Relaxed structures from a DFT study of Y on W's site at the ⟨100⟩ edge dislocation in W (Im-3m)

They can include metastable forms and reference structures, such as a clean host or a free molecule. Learned potentials proposed many of the starting structures, and made any amorphous part.

The defect in the dipole's cell (W587Y), relaxed in PBEsol with the first 374 atoms held:
588
Lattice="33.445 0 0 0.0809 31.2054 2.2307 0 0 8.9226" pbc="T T T"
W 2.45 0.112 2.232
W 15.821 0.064 2.232
W 5.795 0.27 2.232
W 12.425 0.322 2.232
W 9.115 0.389 2.233
W 20.968 1.888 2.232
W 27.504 1.912 2.231
W 30.802 2.045 2.232
W 17.658 2.068 2.232
W 0.664 2.185 2.232
W 3.999 2.333 2.232
W 14.274 2.309 2.232
W 7.396 2.539 2.232
W 10.779 2.627 2.232
W 22.636 4.068 2.231
W 25.859 4.076 2.231
W 19.402 4.161 2.232
W 29.096 4.163 2.231
W 16.137 4.323 2.232
W 32.348 4.284 2.231
W 2.171 4.414 2.232
W 12.809 4.541 2.233
W 5.481 4.56 2.232
W 8.957 4.834 2.232
W 21.084 6.326 2.231
W 24.266 6.288 2.231
W 27.449 6.329 2.231
W 17.896 6.437 2.232
W 30.641 6.422 2.231
W 0.392 6.541 2.232
W 14.69 6.59 2.232
W 3.595 6.667 2.232
W 11.393 6.681 2.233
W 6.807 6.814 2.232
W 22.718 8.534 2.231
W 25.854 8.534 2.232
W 19.59 8.608 2.232
W 28.993 8.598 2.231
W 16.487 8.743 2.232
W 32.126 8.707 2.232
W 1.792 8.837 2.232
W 13.454 8.913 2.232
W 4.85 8.987 2.232
W 7.802 9.185 2.233
W 10.563 9.183 2.232
W 21.205 10.814 2.231
W 24.3 10.77 2.231
W 27.401 10.803 2.231
W 18.135 10.932 2.232
W 30.495 10.9 2.231
W 0.12 11.032 2.232
W 15.109 11.109 2.232
W 3.159 11.185 2.232
W 12.132 11.34 2.232
W 6.156 11.366 2.233
W 9.147 11.52 2.232
W 31.969 13.237 2.232
W 16.683 13.304 2.232
W 1.557 13.392 2.232
W 13.679 13.516 2.232
W 4.576 13.559 2.232
W 7.603 13.698 2.233
W 10.657 13.694 2.232
W 33.437 15.603 2.232
W 15.21 15.702 2.232
W 3.022 15.76 2.233
W 6.063 15.893 2.233
W 9.124 15.944 2.233
W 12.184 15.875 2.233
W 1.46 17.969 2.232
W 4.512 18.101 2.233
W 13.72 18.072 2.232
W 7.584 18.179 2.233
W 10.661 18.172 2.233
W 2.935 20.306 2.233
W 6.028 20.403 2.233
W 9.13 20.437 2.233
W 12.224 20.392 2.233
W 4.436 22.608 2.233
W 7.576 22.673 2.232
W 10.712 22.672 2.233
W 2.789 24.784 2.233
W 5.981 24.877 2.233
W 9.164 24.918 2.233
W 12.345 24.88 2.233
W 1.082 26.922 2.233
W 4.334 27.044 2.233
W 14.027 27.045 2.232
W 7.571 27.131 2.233
W 10.794 27.138 2.233
W 2.628 29.161 2.232
W 5.926 29.295 2.233
W 12.462 29.318 2.232
W 9.198 29.371 2.233
W 17.608 31.142 2.232
W 30.98 31.095 2.232
W 0.782 0.036 4.463
W 4.119 0.189 4.463
W 14.101 0.205 4.463
W 7.46 0.346 4.463
W 10.766 0.388 4.463
W 19.317 1.969 4.462
W 29.15 1.976 4.462
W 32.454 2.115 4.462
W 15.971 2.182 4.463
W 2.324 2.257 4.463
W 5.684 2.424 4.463
W 12.457 2.529 4.462
W 9.075 2.605 4.463
W 21.022 4.102 4.462
W 24.245 4.059 4.462
W 27.475 4.113 4.462
W 17.77 4.238 4.462
W 30.719 4.221 4.462
W 0.532 4.348 4.462
W 14.488 4.428 4.463
W 3.808 4.481 4.462
W 7.179 4.674 4.463
W 10.594 4.912 4.462
W 22.674 6.297 4.462
W 25.855 6.3 4.462
W 19.489 6.374 4.462
W 29.042 6.37 4.462
W 16.29 6.512 4.463
W 32.237 6.48 4.462
W 1.988 6.603 4.462
W 5.187 6.731 4.463
W 13.061 6.655 4.463
W 8.479 6.904 4.462
W 24.284 8.525 4.462
W 21.151 8.563 4.462
W 27.423 8.559 4.462
W 30.56 8.65 4.462
W 18.032 8.67 4.462
W 0.24 8.77 4.463
W 14.951 8.826 4.463
W 3.329 8.908 4.463
W 11.968 9.009 4.462
W 6.335 9.067 4.464
W 9.197 9.36 4.463
W 22.75 10.782 4.462
W 25.85 10.777 4.462
W 28.95 10.845 4.462
W 19.666 10.865 4.462
W 16.614 11.014 4.463
W 32.033 10.962 4.462
W 1.644 11.107 4.463
W 13.614 11.212 4.463
W 4.661 11.273 4.463
W 7.637 11.475 4.463
W 10.658 11.481 4.463
W 30.446 13.166 4.462
W 0.043 13.313 4.463
W 15.179 13.408 4.463
W 3.068 13.475 4.463
W 6.085 13.639 4.463
W 12.176 13.619 4.463
W 9.13 13.722 4.463
W 1.507 15.683 4.463
W 4.54 15.831 4.463
W 13.7 15.797 4.463
W 7.59 15.933 4.464
W 10.656 15.926 4.463
W 2.984 18.04 4.463
W 12.194 18.133 4.463
W 6.046 18.15 4.464
W 9.123 18.187 4.464
W 4.48 20.361 4.463
W 7.579 20.429 4.463
W 10.68 20.424 4.464
W 2.869 22.557 4.463
W 6.007 22.647 4.463
W 12.279 22.643 4.463
W 9.146 22.681 4.463
W 4.387 24.836 4.464
W 7.574 24.906 4.463
W 10.756 24.91 4.463
W 2.711 26.986 4.463
W 5.955 27.093 4.463
W 9.185 27.148 4.463
W 12.408 27.104 4.463
W 0.975 29.091 4.463
W 4.28 29.231 4.463
W 14.113 29.237 4.463
W 7.566 29.345 4.463
W 10.829 29.363 4.463
W 32.647 31.17 4.463
W 2.45 0.112 6.693
W 15.821 0.064 6.694
W 5.795 0.27 6.694
W 12.425 0.322 6.694
W 9.115 0.389 6.694
W 20.968 1.888 6.693
W 27.504 1.912 6.693
W 30.802 2.045 6.693
W 17.658 2.068 6.693
W 0.664 2.185 6.693
W 3.999 2.333 6.693
W 14.274 2.309 6.694
W 7.396 2.539 6.694
W 10.779 2.627 6.694
W 22.636 4.068 6.693
W 25.859 4.076 6.693
W 19.402 4.161 6.693
W 29.096 4.163 6.693
W 16.137 4.323 6.693
W 32.348 4.284 6.693
W 2.171 4.414 6.693
W 12.809 4.541 6.694
W 5.481 4.56 6.694
W 8.957 4.834 6.694
W 21.084 6.326 6.693
W 24.266 6.288 6.693
W 27.449 6.329 6.693
W 17.896 6.437 6.693
W 30.641 6.422 6.693
W 0.392 6.541 6.693
W 14.69 6.59 6.693
W 3.595 6.667 6.693
W 11.393 6.681 6.694
W 6.807 6.814 6.693
W 22.718 8.534 6.693
W 25.854 8.534 6.693
W 19.59 8.608 6.693
W 28.993 8.598 6.693
W 16.487 8.743 6.693
W 32.126 8.707 6.693
W 1.792 8.837 6.693
W 13.454 8.913 6.693
W 4.85 8.987 6.694
W 7.802 9.185 6.694
W 10.563 9.183 6.694
W 21.205 10.814 6.693
W 24.3 10.77 6.692
W 27.401 10.803 6.693
W 18.135 10.932 6.693
W 30.495 10.9 6.693
W 0.12 11.032 6.693
W 15.109 11.109 6.693
W 3.159 11.185 6.693
W 12.132 11.34 6.693
W 6.156 11.366 6.694
W 9.147 11.52 6.694
W 31.969 13.237 6.693
W 16.683 13.304 6.693
W 1.557 13.392 6.693
W 13.679 13.516 6.694
W 4.576 13.559 6.694
W 7.603 13.698 6.694
W 10.657 13.694 6.694
W 33.437 15.603 6.694
W 15.21 15.702 6.693
W 3.022 15.76 6.694
W 6.063 15.893 6.694
W 9.124 15.944 6.694
W 12.184 15.875 6.694
W 1.46 17.969 6.694
W 4.512 18.101 6.694
W 13.72 18.072 6.694
W 7.584 18.179 6.694
W 10.661 18.172 6.694
W 2.935 20.306 6.694
W 6.028 20.403 6.694
W 9.13 20.437 6.694
W 12.224 20.392 6.694
W 4.436 22.608 6.694
W 7.576 22.673 6.694
W 10.712 22.672 6.694
W 2.789 24.784 6.694
W 5.981 24.877 6.694
W 9.164 24.918 6.694
W 12.345 24.88 6.694
W 1.082 26.922 6.694
W 4.334 27.044 6.694
W 14.027 27.045 6.694
W 7.571 27.131 6.694
W 10.794 27.138 6.694
W 2.628 29.161 6.694
W 5.926 29.295 6.694
W 12.462 29.318 6.694
W 9.198 29.371 6.694
W 17.608 31.142 6.693
W 30.98 31.095 6.693
W 0.782 0.036 8.924
W 4.119 0.189 8.924
W 14.101 0.205 8.925
W 7.46 0.346 8.925
W 10.766 0.388 8.925
W 19.317 1.969 8.924
W 29.15 1.976 8.924
W 32.454 2.115 8.924
W 15.971 2.182 8.924
W 2.324 2.257 8.924
W 5.684 2.424 8.925
W 12.457 2.529 8.924
W 9.075 2.605 8.925
W 21.022 4.102 8.924
W 24.245 4.059 8.924
W 27.475 4.113 8.924
W 17.77 4.238 8.924
W 30.719 4.221 8.924
W 0.532 4.348 8.924
W 14.488 4.428 8.925
W 3.808 4.481 8.924
W 7.179 4.674 8.924
W 10.594 4.912 8.924
W 22.674 6.297 8.924
W 25.855 6.3 8.924
W 19.489 6.374 8.924
W 29.042 6.37 8.923
W 16.29 6.512 8.924
W 32.237 6.48 8.924
W 1.988 6.603 8.924
W 5.187 6.731 8.925
W 13.061 6.655 8.925
W 8.479 6.904 8.924
W 24.284 8.525 8.924
W 21.151 8.563 8.924
W 27.423 8.559 8.924
W 30.56 8.65 8.924
W 18.032 8.67 8.924
W 0.24 8.77 8.924
W 14.951 8.826 8.924
W 3.329 8.908 8.924
W 11.968 9.009 8.924
W 6.335 9.067 8.925
W 9.196 9.36 8.925
W 22.75 10.782 8.924
W 25.85 10.777 8.924
W 28.95 10.845 8.924
W 19.666 10.865 8.924
W 16.614 11.014 8.925
W 32.033 10.962 8.924
W 1.644 11.107 8.925
W 13.614 11.212 8.924
W 4.661 11.273 8.925
W 7.637 11.475 8.925
W 10.658 11.481 8.925
W 30.446 13.166 8.924
W 0.043 13.313 8.925
W 15.179 13.408 8.924
W 3.068 13.475 8.924
W 6.085 13.639 8.925
W 12.176 13.619 8.925
W 9.13 13.722 8.925
W 1.507 15.683 8.924
W 4.54 15.831 8.924
W 13.7 15.797 8.924
W 7.59 15.933 8.924
W 10.656 15.926 8.924
W 2.984 18.04 8.924
W 12.194 18.133 8.924
W 6.046 18.15 8.924
W 9.123 18.187 8.924
W 4.48 20.361 8.924
W 7.579 20.429 8.924
W 10.68 20.424 8.924
W 2.869 22.557 8.924
W 6.007 22.647 8.924
W 12.279 22.643 8.924
W 9.146 22.681 8.924
W 4.387 24.836 8.924
W 7.574 24.906 8.924
W 10.756 24.91 8.924
W 2.711 26.986 8.924
W 5.955 27.093 8.924
W 9.185 27.148 8.924
W 12.408 27.104 8.924
W 0.975 29.091 8.924
W 4.28 29.231 8.924
W 14.113 29.237 8.924
W 7.566 29.345 8.924
W 10.829 29.363 8.924
W 32.647 31.17 8.924
W 24.237 1.832 2.231
W 22.772 13.032 2.23
W 25.849 13.028 2.23
W 19.712 13.128 2.232
W 28.918 13.107 2.231
W 21.249 15.323 2.229
W 24.31 15.26 2.231
W 27.368 15.32 2.228
W 30.407 15.449 2.232
W 18.219 15.489 2.232
W 22.779 17.504 2.232
W 25.825 17.517 2.233
W 19.746 17.664 2.229
W 28.849 17.654 2.229
W 31.871 17.814 2.232
W 16.742 17.89 2.232
W 24.289 19.706 2.217
W 21.277 19.806 2.235
W 27.273 19.849 2.234
W 30.269 20.023 2.229
W 18.304 20.072 2.232
W 33.309 20.173 2.233
W 15.286 20.269 2.233
W 28.587 22.231 2.225
W 19.938 22.257 2.232
W 31.639 22.367 2.232
W 1.305 22.497 2.232
W 16.923 22.453 2.233
W 13.833 22.598 2.232
W 21.99 24.368 2.233
W 26.574 24.455 2.21
W 29.844 24.538 2.231
W 18.728 24.6 2.231
W 33.041 24.661 2.233
W 15.531 24.77 2.232
W 24.113 26.3 2.229
W 20.672 26.624 2.243
W 31.278 26.79 2.234
W 17.308 26.875 2.232
W 22.586 28.638 2.232
W 25.995 28.622 2.229
W 19.175 28.89 2.232
W 29.463 28.883 2.241
W 32.77 29.022 2.233
W 15.778 29.134 2.232
W 24.311 30.804 2.229
W 20.991 30.914 2.231
W 27.624 30.927 2.237
W 22.806 21.91 2.295
W 25.655 22.03 2.308
W 28.023 26.655 2.251
W 22.606 1.847 4.463
W 25.865 1.852 4.462
W 24.31 13.016 4.462
W 21.238 13.07 4.462
W 27.385 13.06 4.462
W 18.192 13.204 4.462
W 22.778 15.273 4.462
W 25.842 15.273 4.462
W 19.73 15.394 4.462
W 28.89 15.377 4.462
W 31.922 15.524 4.463
W 16.713 15.595 4.462
W 24.303 17.485 4.462
W 21.252 17.561 4.462
W 27.344 17.572 4.462
W 30.361 17.733 4.462
W 18.244 17.776 4.462
W 33.386 17.893 4.462
W 15.234 17.989 4.462
W 22.779 19.685 4.462
W 25.785 19.733 4.462
W 28.764 19.938 4.462
W 19.801 19.952 4.462
W 31.782 20.1 4.462
W 1.395 20.243 4.463
W 16.804 20.179 4.462
W 13.76 20.34 4.463
W 24.216 21.898 4.463
W 21.424 22.122 4.462
W 27.093 22.151 4.462
W 30.094 22.301 4.463
W 18.454 22.358 4.462
W 33.188 22.434 4.463
W 15.388 22.535 4.463
W 24.912 24.428 4.463
W 20.345 24.486 4.462
W 28.233 24.482 4.462
W 31.446 24.6 4.463
W 1.194 24.724 4.463
W 17.137 24.691 4.463
W 13.939 24.834 4.462
W 22.468 26.418 4.463
W 26.289 26.571 4.462
W 29.651 26.725 4.462
W 18.982 26.765 4.463
W 32.907 26.856 4.463
W 15.665 26.968 4.463
W 24.307 28.568 4.462
W 20.908 28.744 4.462
W 27.765 28.786 4.462
W 17.47 29.018 4.463
W 31.12 28.952 4.462
W 22.659 30.837 4.462
W 25.958 30.838 4.462
W 19.31 31.017 4.462
W 29.308 31.02 4.462
W 22.806 21.91 6.629
W 25.655 22.032 6.616
W 24.237 1.831 6.693
W 22.772 13.032 6.694
W 25.849 13.028 6.694
W 19.712 13.128 6.693
W 28.918 13.107 6.692
W 21.25 15.323 6.695
W 24.31 15.26 6.692
W 27.368 15.319 6.695
W 30.407 15.449 6.692
W 18.219 15.489 6.693
W 22.779 17.504 6.692
W 25.825 17.517 6.691
W 19.746 17.664 6.695
W 28.849 17.654 6.695
W 31.871 17.814 6.693
W 16.742 17.89 6.693
W 24.289 19.707 6.708
W 21.278 19.806 6.69
W 27.273 19.849 6.69
W 30.269 20.023 6.695
W 18.304 20.072 6.693
W 33.309 20.173 6.693
W 15.286 20.269 6.692
W 28.587 22.23 6.699
W 19.938 22.257 6.693
W 31.639 22.367 6.693
W 1.305 22.497 6.694
W 16.923 22.453 6.693
W 13.833 22.598 6.694
W 21.991 24.369 6.691
W 26.575 24.456 6.715
W 29.844 24.538 6.694
W 18.728 24.6 6.694
W 33.042 24.661 6.693
W 15.531 24.769 6.693
W 24.112 26.299 6.694
W 20.672 26.625 6.681
W 28.024 26.655 6.673
W 31.278 26.79 6.691
W 17.308 26.875 6.693
W 22.586 28.638 6.693
W 25.995 28.622 6.694
W 19.175 28.89 6.692
W 29.463 28.883 6.684
W 32.77 29.022 6.692
W 15.778 29.134 6.693
W 24.312 30.804 6.695
W 20.991 30.914 6.693
W 27.625 30.927 6.687
W 22.606 1.847 8.923
W 25.865 1.852 8.923
W 24.31 13.02 8.923
W 21.238 13.07 8.923
W 27.385 13.06 8.923
W 18.192 13.207 8.924
W 22.779 15.28 8.923
W 25.842 15.281 8.923
W 19.732 15.397 8.923
W 28.889 15.38 8.923
W 31.923 15.525 8.924
W 16.712 15.595 8.924
W 24.302 17.491 8.923
W 21.262 17.582 8.923
W 27.333 17.591 8.923
W 30.358 17.733 8.924
W 18.244 17.774 8.923
W 33.385 17.895 8.924
W 15.234 17.989 8.924
W 22.79 19.742 8.924
W 25.771 19.78 8.923
W 19.791 19.947 8.923
W 28.767 19.94 8.923
W 31.784 20.1 8.923
W 1.396 20.243 8.924
W 16.801 20.18 8.923
W 13.759 20.339 8.924
W 21.393 22.072 8.924
W 27.084 22.142 8.923
Y 24.171 22.345 8.924
W 30.094 22.298 8.924
W 18.448 22.354 8.924
W 33.188 22.433 8.924
W 15.386 22.534 8.924
W 20.347 24.479 8.923
W 28.257 24.484 8.923
W 31.448 24.598 8.924
W 1.196 24.724 8.924
W 17.136 24.687 8.924
W 13.938 24.834 8.924
W 24.843 24.944 8.923
W 22.345 26.445 8.924
W 26.468 26.683 8.924
W 29.667 26.732 8.924
W 18.977 26.76 8.924
W 32.91 26.855 8.924
W 15.664 26.968 8.924
W 24.299 28.547 8.923
W 20.883 28.748 8.923
W 27.857 28.851 8.923
W 17.47 29.019 8.924
W 31.129 28.955 8.924
W 22.658 30.831 8.923
W 25.959 30.834 8.923
W 19.306 31.021 8.924
W 29.328 31.035 8.924
